Simulation summary

Q: What does DFT-LDA give for untwisted (0°) bilayer GaS under in-plane interlayer translation from AbbA BccB to AbbA CaaC (under a vertical pressure of 1 GPa, sites lettered from the bottom, anions in capitals) (remark: not checked against measurements)?
A: The monolayer 2D elastic constant C11 is 94.0 N/m and the monolayer 2D elastic constant C12 is 22.5 N/m.

Q: What does DFT-LDA give for a MoSSe homobilayer with atomic sequence S-Mo-Se-Se-Mo-S from the bottom, on the sliding pathway from AbA BcB to AbA CaC (at +4% biaxial strain, sites lettered from the bottom, anions in capitals) (remark: not checked against measurements)?
A: The monolayer 2D elastic constant C11 is 100.4 N/m and the monolayer 2D elastic constant C12 is 23.6 N/m.